crystal	system	theory	remark	result
an O vacancy near the interface of HfO2 on Ga-terminated GaAs(001)	1.1 Å into the amorphous HfO2 from interface 2, the lower cation-terminated (001) face of GaAs against HfO2, at a site bonded to 1 Ga + 2 Hf	HISS	one site in one model; one charge is only metastable; includes a wider rearrangement of the stack; the defect moves or rebonds away from this site; not converged with the cell's size; a lower structure may be missing; the same calculation in HSE06 missed its lab check	E(+2/+1) − EV, with EV of GaAs 3.96 eV; E(+2/0) − EV, with EV of GaAs 2.21 eV
vacant oxygen site near the boundary between the Al2O3 overlayer and arsenic-terminated GaAs(001)	located 1.8 Å into the amorphous Al2O3 film from interface 1, the upper As-terminated (001) GaAs surface	HISS	one site in one model; one charge is only metastable; the glass itself may hold the carrier; the same calculation in HSE06 missed its lab check	E(0/-1) − EV, with EV of GaAs 1.68 eV; E(0/-2) − EV, with EV of GaAs 1.67 eV; E(-1/-2) − EV, with EV of GaAs 1.67 eV